Computed values

Crystal & Symmetry & Case & Functional & Result \\
\hline
orthorhombic Au$_{14}$SbSn & Amm2 & 119Sn Mössbauer parameters & DFT-r2SCAN & Sn isomer shift relative to CaSnO$_3$ or SnO$_2$ 2.30 mm/s; ΔE$_Q$(Sn) -0.60 mm/s; principal component of the electric field gradient at the tin site 7.10 ×10²¹ V/m²; asymmetry parameter η of the Sn EFG tensor 0.33 \\
rhombohedral HfNi$_2$O$_6$Sn & R3 & - & r2SCAN+U shifted to the HSE06 gap & refractive index in the long-wavelength limit 2.03; electronic dielectric constant 4.11; n at 589 nm 2.07; long-wavelength Δn 0.025; Δn at 589 nm 0.027; Abbe number (ν$_d$) 36 \\
tetragonal AlBiPd$_2$Zr$_2$ & I$\bar{4}$2d & - & DFT-r2SCAN & effective mass of holes in the a–b plane 1.3 m_0; m$_h$* (∥ c) 1.7 m_0 \\
orthorhombic Cs$_2$F$_6$V & Immm & - & r2SCAN+U & elastic constant C$_{11}$ 27.5 GPa; elastic constant C$_{12}$ 13.2 GPa; elastic constant C$_{13}$ 13.8 GPa; elastic constant C$_{22}$ 26.4 GPa; elastic constant C$_{23}$ 13.4 GPa; elastic constant C$_{33}$ 27.0 GPa \\
orthorhombic Ca$_2$Se$_3$Sr & Immm & - & r2SCAN+rVV10 & B$_0$ 51 GPa \\
orthorhombic Ir$_4$P$_4$Sc$_3$ & Immm & - & DFT-r2SCAN & imaginary part of the interband dielectric function at 3 eV 18; imaginary part of the interband dielectric function at 5 eV 11 \\
AgCdF6 & P-1 & - & r2SCAN shifted to the HSE06 gap & computed absorption onset energy minus bandgap 0.13 eV; photon energy hν at the 10 per micron onset of direct absorption 2.39 eV; 589 nm absorption coefficient due to k-conserving transitions 6.9 per μm; η$_{max}$ of an ideal 0.5 μm thick solar cell (direct transitions only) 18.4 % \\
orthorhombic Pt$_4$Si$_4$Y$_3$ & Immm & - & DFT-r2SCAN & average interband contribution to Im(ε) in the 800–2500 nm range 13 \\
cubic Cs$_4$O$_{12}$Pa$_3$U & Im$\bar{3}$m & - & DFT-r2SCAN & Cs 5p orbital occupancy per atom 5.9; occupied Cs 5p band centre relative to the VBM -7.64 eV; Pa 6d orbital occupancy per atom 1.6; occupied Pa 6d band centre relative to the VBM -4.28 eV; Pa 5f orbital occupancy per atom 1.5; occupied Pa 5f band centre relative to the VBM -3.01 eV \\
hexagonal HLaS & P6$_3$/mmc & - & r2SCAN shifted to the HSE06 gap & ordinary refractive index at 589 nm 2.69; refractive index along the c axis at 589 nm 2.62 \\
orthorhombic Ba$_2$NiRhSn$_4$ & Amm2 & - & DFT-r2SCAN & G 24.9 GPa; E-modulus 65.0 GPa; ν 0.31; theoretical density 7.15 g/cm^3; bulk modulus 54.6 GPa; universal anisotropy index (5G_V/G$_R$ + K$_V$/K$_R$ − 6) 0.95 \\
CoRuIr3 & C2/m & - & DFT-r2SCAN & m(Co) 2.07 μ_B; m(Ru) -0.10 μ_B \\